Calculated properties

HSE predicts that Sc-site W (W_Sc) in Sc-Rh-Au compound ScRhAu2 (P4/mmm) (1 in every 8 substituted) has a density of states within about 0.4 eV of the Fermi level of 0.306 states/eV per atom. LDA predicts that the Mg-Zr-In compound MgZrIn6 (P4/mmm) has a density of states within about 0.4 eV of the Fermi level of 0.479 states/eV per atom. BEEF-vdW gives Cr-site Mo (Mo_Cr) in V-Cr-Mn compound V4CrMn3 (P4/mmm) (1 in every 4 substituted) (remark: doubtful: the average over energy may be far from the value at the Fermi level itself, and can even change the other way) a density of states within about 0.4 eV of the Fermi level of 0.609 states/eV per atom. GGA-PBEsol predicts that a (100) film of Nb4SiBi2 (about 10 Å thick (on the ordered crystal's own axes)) has a work function of 4.27 eV. r²SCAN gives the (111) surface of UAl3 (Pm-3m) (12.2 Å film) (remark: not the ground state) a largest spin moment on one atom of 2.548 μB. HSE06+D3(BJ) gives Bi4Te4SO (P2/m) a volume of 27.5 Å³/atom. GGA-PBEsol gives TaV2W3 (P4/mmm) a density of states within about 0.4 eV of the Fermi level of 0.800 states/eV per atom. SevenNet-0 (machine-learned potential) predicts that TiMnFeCo (F-43m) has a longitudinal speed of sound in a polycrystal of 4.995 km/s, a transverse speed of sound in a polycrystal of 2.278 km/s and an elastic Debye temperature of 331.5 K.